Simulation summary

With GGA-PBEsol, we obtain for TaSiC$_{2}$ (R3m) a lowest optical phonon at the zone centre (negative if imaginary) of 136.3 cm⁻¹.
With PET-OMAD-S (machine-learned potential), we obtain for PbSnSTe (R3m) a lowest optical phonon at the zone centre (negative if imaginary) of 43.10 cm⁻¹.
Calculations on Cd$_{4}$HgTe$_{5}$ (R3m) with MACE-MPA-0 (machine-learned potential) yield a lowest optical phonon at the zone centre (negative if imaginary) of 18.62 cm⁻¹.
Calculations on In$_{2}$TeSe (P4/mmm) with SevenNet-0 (machine-learned potential) yield a lowest optical phonon at the zone centre (negative if imaginary) of -38.68 cm⁻¹.
Calculations on SnPb$_{2}$Si$_{3}$Ge$_{6}$ (P31m) with GGA-PBEsol yield a lowest optical phonon at the zone centre (negative if imaginary) of 37.94 cm⁻¹.
With PET-OMAD-S (machine-learned potential), we obtain for HfNbAlC (P-3m1) a lowest optical phonon at the zone centre (negative if imaginary) of 65.19 cm⁻¹.
With DFT-LDA, we obtain for CaSiGe (R3m) a lowest optical phonon at the zone centre (negative if imaginary) of 157.9 cm⁻¹.
With MACE-MPA-0 (machine-learned potential), we obtain for Mg4Zn3O7 (C2/m) a lowest optical phonon at the zone centre (negative if imaginary) of 128.1 cm⁻¹.
With SevenNet-0 (machine-learned potential), we obtain for Hg$_{2}$ZnSTe$_{2}$ (Imm2) a lowest optical phonon at the zone centre (negative if imaginary) of 11.22 cm⁻¹.
With MACE-MPA-0 (machine-learned potential), we obtain for Mo$_{2}$AsP (Pmn2$_{1}$) a lowest optical phonon at the zone centre (negative if imaginary) of 121.3 cm⁻¹.
Calculations on HfTiSi$_{4}$ (Amm2) with PET-OMAD-S (machine-learned potential) yield a lowest optical phonon at the zone centre (negative if imaginary) of 152.3 cm⁻¹.
Calculations on Hf2TiC3 (P-3m1) with PET-MAD-S 1.6 (machine-learned potential) yield a lowest optical phonon at the zone centre (negative if imaginary) of 108.2 cm⁻¹.
With PET-MAD-S 1.6+D3(BJ) (machine-learned potential), we obtain for Zn$_{2}$SeTe (P3m1) a lowest optical phonon at the zone centre (negative if imaginary) of 49.97 cm⁻¹.
With GGA-PBE, we obtain for Na3Pb2 (C2/m) a lowest optical phonon at the zone centre (negative if imaginary) of 30.91 cm⁻¹.
With GGA-PBE, we obtain for Al$_{4}$PAs$_{2}$Sb (R3m) a lowest optical phonon at the zone centre (negative if imaginary) of 48.90 cm⁻¹.
Calculations on Fe$_{2}$SbAsS$_{2}$ (P-1) with MACE-MPA-0 (machine-learned potential) yield a lowest optical phonon at the zone centre (negative if imaginary) of 105.4 cm⁻¹.
With GGA-PBEsol, we obtain for PtNiZn$_{2}$ (Pmmm) a lowest optical phonon at the zone centre (negative if imaginary) of 117.0 cm⁻¹.
Calculations on Mo$_{2}$Co (I4/mcm) with GGA-PBEsol yield a lowest optical phonon at the zone centre (negative if imaginary) of 109.8 cm⁻¹.
Calculations on AuCuSn$_{2}$ (P-6m2) with r2SCAN meta-GGA yield a lowest optical phonon at the zone centre (negative if imaginary) of 47.18 cm⁻¹.
Calculations on In$_{5}$P$_{3}$Sb$_{2}$ (I-4m2) with PET-OMAD-S (machine-learned potential) yield a lowest optical phonon at the zone centre (negative if imaginary) of 33.87 cm⁻¹.
Calculations on In$_{2}$PSb (R3m) with GGA-PBE yield a lowest optical phonon at the zone centre (negative if imaginary) of 40.92 cm⁻¹.
With SevenNet-l3i5 (machine-learned potential), we obtain for CdMnSSe (R3m) (remark: not the ground state) a lowest optical phonon at the zone centre (negative if imaginary) of 56.66 cm⁻¹.
With PET-OMAD-S (machine-learned potential), we obtain for CaMgC$_{4}$ (Cm) a lowest optical phonon at the zone centre (negative if imaginary) of 97.96 cm⁻¹.
Calculations on Ni3Sn2Sb2 (C2/m) with GGA-PBEsol yield a lowest optical phonon at the zone centre (negative if imaginary) of 94.13 cm⁻¹.